Compound & System & Method & Result \\
\hline
In(CH3)2F···Al(CH3)2F product complex formed by gas-phase ligand exchange between In(CH3)F2 and Al(CH3)3 & spin singlet & ωB97X-D3(BJ) & Al-F internuclear distance for the bond formed in going from reactants to products 1.80 Å; Mayer bond order of the Al–F bond formed in the reaction 0.66 \\
AlH2F···SiH3F product complex formed by gas-phase ligand exchange between AlHF2 and SiH4 & spin singlet & ωB97X-D3(BJ) & interatomic distance R(Al-F) for the bond cleaved during the reaction 1.99 Å; Al-F MBO (bond broken on reaction) 0.34; interatomic distance R(Si-H) for the bond cleaved during the reaction 4.06 Å; Si-H MBO (bond broken on reaction) 0.00; Al-H internuclear distance for the bond formed in going from reactants to products 1.58 Å; Mayer bond order of the Al–H bond formed in the reaction 0.96 \\
the reactant complex of the gas-phase ligand exchange Nb(CH3)3F2 + Al(CH3)3 → Nb(CH3)4F + Al(CH3)2F & singlet & ωB97X-D3(BJ) & Al-F internuclear distance for the bond formed in going from reactants to products 1.97 Å; Mayer bond order of the Al–F bond formed in the reaction 0.30 \\